Calculated properties

nickel digermanide (#64), temperature: 1000
functional: PET-MAD, by classical dynamics at 300 K
linear CTE at 300 K (MD, universal potential): 16.8 ppm/K